First-principles data

When ScV2B6 (space group P6/mmm) (P6/mmm order with 42% unlike pairs) is calculated with PET-OMat-S (machine-learned potential), the Hill-averaged shear modulus GH is 227.3 GPa, the Hill-averaged Young's modulus is 516.8 GPa, the C11 is 600.2 GPa, the C12 is 82.04 GPa, the C13 is 101.2 GPa and the C33 is 397.1 GPa.